Simulation summary

Within DFT-PBEsol, GaAlPAs (space group P3m1) (-0.5% biaxial strain in the (0001) plane) is found to have a lattice parameter a of 3.905 Å, a unit-cell parameter c of 12.93 Å, a density of 3.939 g/cm^3, a mean NN distance of 2.390 Å, a minimum first-shell coordination distance d_min of Ga of 2.365 Å and a longest Ga–neighbour distance in the first coordination sphere of 2.449 Å.
Within DFT-PBE, Ti2TaWCo8 (space group P3m1, No. 156) is found to have a ΔEf of -0.20 eV/atom.
Within DFT-PBE, GePb2O6 (space group C222, No. 21) (remark: doubtful) is found to have a density of 4.741 g/cm^3, a mean NN distance of 1.906 Å, a lattice parameter a of 5.961 Å, a unit-cell edge length b of 10.19 Å, a unit-cell parameter c of 6.723 Å and a mean distance between the lead site and the 4 closest atoms of 2.066 Å.
Within SevenNet-l3i5 (machine-learned potential), Na2HOI (space group Pnma, No. 62) is found to have a bulk elastic modulus of 11 GPa.
Within DFT-PBEsol, ZrN (space group P63/mmc) (-1% uniaxial strain along [0001]) (remark: without LO-TO splitting) is found to have a highest phonon wavenumber at q = 0 (without LO–TO splitting) of 659 cm^-1.
Within DFT-PBEsol, La2ScAlO6 (space group I4/m, No. 87) ((100) plane strained biaxially by +1.5%) is found to have an orientationally averaged effective hole mass (harmonic average) of 0.997 m₀, a strain energy per atom of 5.727 meV/atom and a mean in-plane stress (negative in compression) of 5.273 GPa.
Within revPBE+D3(BJ), Sn3Ge3P8 (space group R3, No. 146) is found to have a ΔEf of 0.18 eV/atom.
hexagonal gallium(III) nitride ((11-20) plane strained biaxially by -1.5%) was studied in SCAN, where its strain energy per atom equals 5.544 meV/atom and its mean in-plane stress (negative in compression) equals -6.284 GPa.
Within DFT-PBEsol, AuCu3O2 (space group R-3m, No. 166) is found to have a bulk elastic modulus of 126 GPa.
Within HSE06@PBE, SiO2 (space group P6322) is found to have a computed band gap of 7.31 eV. Experimentally, SiO2 (α-quartz, P3121) has a band gap of 8.9 eV.
Hf4Ti2CN5 (space group P-3m1, No. 164) was studied in DFT-r2SCAN, where its atomic volume equals 11.1 Å³/atom.
ZrGeSi (space group C2/c, No. 15) ([001] axis strained uniaxially by -2.4%) was studied in DFT-PBE, where its computed band gap equals 0.00 eV.
A nanosheet of Bi2SeTe2 was studied in DFT-PBE (remark: doubtful), where its electron affinity χ equals 4.91 eV.
Within r2SCAN+rVV10, MnPtF6 (space group R-3, No. 148) (remark: not the ground state) is found to have a magnetic moment per atom of 0.62 Bohr magnetons per atom.
Ge3SiO8 (space group C2/m, No. 12) ([001] axis strained uniaxially by -0.8%) was studied in DFT-r2SCAN, where its longest Ge–neighbour distance in the first coordination sphere equals 1.910 Å and its average Poisson strain equals 0.255 %.
Within DFT (LDA), Cs2CdPbBr6 (space group P4/mmm, No. 123) ((100) plane strained biaxially by +3%) is found to have an atomic volume of 36.9 Å³/atom.
Within DFT-PBE, InGa2B3N6 (space group P3m1) (at 3 GPa) is found to have a me* of 0.47 m₀.
NaBiNb2O6 (space group Fm-3m) was studied in SevenNet-l3i5 (machine-learned potential) (remark: without LO-TO splitting), where its highest phonon wavenumber at q = 0 (without LO–TO splitting) equals 792 cm^-1.
ScAlAs2 (space group R-3m, No. 166) was studied in DFT-PBE, where its mean density of states in a window of roughly ±0.2 eV centred on EF equals 0.193 states/eV per atom and its average electron speed at the Fermi level equals 4.757 10⁵ m/s.
Sn2PbSi (space group R3m, No. 160) was studied in DFT-PBEsol, where its mean density of states in a window of roughly ±0.2 eV centred on EF equals 0.117 states/eV per atom.
ScGaN2 (space group P3m1) (at 5 GPa) was studied in DFT-PBEsol, where its orientationally averaged effective hole mass (harmonic average) equals 2.199 m₀, its VRH shear modulus G equals 55.90 GPa, its isotropic Young's modulus in the Voigt–Reuss–Hill (VRH) scheme equals 151.6 GPa, its c11 equals 279.2 GPa and its c12 equals 142.7 GPa.
Mg3SbBi (space group P3m1) was studied in DFT-PBE, where its computed band gap equals 0.00 eV.
Within DFT-PBE, Ca2BiTaO6 (space group I4/m, No. 87) is found to have a me* of 0.66 m₀.
TaV3O8 (space group Cmmm, No. 65) ((100) plane strained biaxially by +1.6%) was studied in DFT-PBE, where its magnetic moment per atom equals 0.33 Bohr magnetons per atom.